Calculated properties

SnY6P2S3 [P-1, #2], neutral sulfur-on-phosphorus antisite (SP), 36-atom cell, from the pure elements
functional: GGA-PBEsol
defect formation energy: -0.83 eV

Rh3La2Ge [P6_3/mmc, #194], neutral rhodium vacancy (VRh), 36-atom cell
functional: r²SCAN
density of states N(E) averaged over approximately EF ± 0.4 eV: 0.641 states/eV per atom

stishovite (SiO2) [P4_2/mnm, #136], magnesium replacing silicon (MgSi), 1 in 16
functional: r²SCAN
unit cell dimension a: 4.210 Å
length of lattice vector c: 2.689 Å
avg. dopant–NN distance (6 neighbors): 1.938 Å
ΔV_atom/V_atom: 1.957 %

SnTi4Te8 [R-3m, #166], neutral titanium vacancy (VTi) (site 2 of 2), 26-atom cell, from the pure elements
functional: LDA
remark: doubtful: it includes the strain energy of another functional's geometry
defect formation energy: 3.08 eV

AuRhFe2 [P4/mmm, #123], neutral gold vacancy (VAu), 32-atom cell
functional: r²SCAN
density of states N(E) averaged over approximately EF ± 0.4 eV: 0.677 states/eV per atom
electron spin polarization in an energy window around EF: -60.71 %
net spin magnetisation per cell: 58.22 μB
largest single-site spin moment (m_max): 3.308 μB

TiCdNa2O4 [I-4, #82]
functional: MACE-MPA-0 (machine-learned potential)
incompressibility: 59 GPa

FeCoPBr [Pmm2], sheet, 4 layers
functional: rev-vdW-DF2
remark: doubtful
WF: 3.57 eV

CoIr5 [P2/m, #10]
functional: PET-OMat-S (machine-learned potential)
mean atomic volume: 13.9 A^3/atom

Al2Ag4La, (100) slab, about 10 Å thick (on the ordered crystal's own axes), with Li for the outermost Ag
functional: HSEsol
computed band gap: 0.00 eV

(010)-oriented ordered Hf0.5Zr0.5Ge surface [Pmc2_1, #26], 10.7 Å film
functional: GGA-PBEsol
density of states N(E) averaged over approximately EF ± 0.2 eV: 0.759 states/eV per atom

(11-20)-oriented AlCu2Ca surface [R3m, #160], 4.2 Å film
functional: HSE12s
WF: 3.57 eV

UYO4 [I4_1/amd, #141], neutral interstitial lithium (Li_i), 24-atom cell
functional: GGA-PBEsol
net spin magnetisation per cell: 5 μB
largest single-site spin moment (m_max): 1.167 μB